crystal, case, method, remark, result
bare W(110), "Si atom (in C3H9Si; bonded to 3 C, and to 3 W of the surface) of reacted SiHMe3 (split into C3H9Si (on W) and H (on W)), coverage 0.88 per nm²", PBEsol ΔSCF on r²SCAN+rVV10 geometries, not checked against measurements; other products may be lower, "core-level Si 2p3/2 binding-energy shift (relative to Si bonded to H and 3 C in gaseous SiHMe3, after adding the adsorbate-free surface's work function) -1.14 eV"
uncovered (0001) face of cobalt, "Si atom (in ClSi; bonded to Cl, and to 3 Co of the surface) of reacted Si2Cl6 (split into Cl3Si2 (on Co) and 3 × Cl (on Co)), adsorbed at a surface density of 1.19 × 10¹⁴ per cm²", PBEsol ΔSCF on r²SCAN+rVV10 geometries, not checked against measurements; other products may be lower, Si 2p3/2 core-level shift relative to Si bonded to 3 Cl and one Si in gas-phase Si2Cl6 after adding the work function of the adsorbate-free surface -3.87 eV
pristine surface of amorphous InGaZnO4, "Si atom (bonded to 4 F, and to 2 O of the surface) of intact adsorbed SiF4, adsorbed at a surface density of 0.86 × 10¹⁴ per cm²", r²SCAN ΔSCF on r²SCAN+rVV10 geometries, "not checked against measurements; one small patch, and a learned potential made the glass", "silicon 2p3/2 core-electron binding energy shift (ΔCEBE) from Si bonded to 4 F in gaseous SiF4 -2.55 eV; Si 2p3/2 BE shift, initial-state part (reference: Si bonded to 4 F in gas-phase SiF4) -0.24 eV; final-state contribution to the Si 2p3/2 core-level shift relative to Si bonded to 4 F in gas-phase SiF4 -2.31 eV"
a-SiO2 functionalized with OH at 4.1 groups/nm², "Si atom (bonded to 2 H, and to O of the surface) of intact adsorbed SiH2, adsorbed at a surface density of 0.69 × 10¹⁴ per cm²", HSE06 ΔSCF on r²SCAN+rVV10 geometries, "not checked against measurements; one small patch, and a learned potential made the glass; the surface is metastable, as it has a lower form; at best metastable, as a reacted form is lower", silicon 2p3/2 core-electron binding energy shift (ΔCEBE) from Si bonded to 2 H in gaseous SiH2 -2.10 eV
uncovered (110) face of molybdenum, "Si atom (in C5H15N2Si; bonded to 2 N and C, and to 2 Mo of the surface) of reacted SiMe2(NMe2)2 (split into C5H15N2Si (on Mo) and CH3 (on Mo)), adsorbed at a surface density of 0.89 × 10¹⁴ per cm²", RPBE ΔSCF on r²SCAN+rVV10 geometries, not checked against measurements; other products may be lower, "core-level Si 2p3/2 binding-energy shift (relative to Si bonded to 2 N and 2 C in gaseous SiMe2(NMe2)2, after adding the adsorbate-free surface's work function) -1.09 eV"
bare β-Si3N4(0001), "Si atom (in C3H8Si; bonded to 3 C, and to N of the surface) of reacted SiMe3Cl (split into C3H8Si (on N and Si), H (on N) and Cl (on Si)), coverage 0.67 per nm²", HSE06 ΔSCF on r²SCAN+rVV10 geometries, "not checked against measurements; the surface is metastable, as it has a lower form; other products may be lower", shift of the silicon 2p3/2 binding energy from that of silicon bonded to 3 C and one Cl in trimethylsilyl chloride vapour -0.82 eV
uncovered (111) face of rhodium, "Si atom (in Cl2Si; bonded to 2 Cl, and to 3 Rh of the surface) of reacted SiH2Cl2 (split into Cl2Si (on Rh) and 2 × H (on Rh)), adsorbed at a surface density of 1.01 × 10¹⁴ per cm²", RPBE ΔSCF on r²SCAN+rVV10 geometries, not checked against measurements; other products may be lower, work-function-corrected Si 2p3/2 BE shift (adsorbate-free surface Φ added) relative to Si coordinated by 2 H and 2 Cl in gas-phase SiH2Cl2 -3.31 eV
uncovered (0001) face of ruthenium, "Si atom (bonded to C and 3 Cl) of intact adsorbed Si(nPr)Cl3, adsorbed at a surface density of 0.99 × 10¹⁴ per cm²", RPBE ΔSCF on r²SCAN+rVV10 geometries, "not checked against measurements; at best metastable, as a reacted form is lower", "core-level Si 2p3/2 binding-energy shift (relative to Si bonded to C and 3 Cl in gaseous Si(nPr)Cl3, after adding the adsorbate-free surface's work function) -1.26 eV"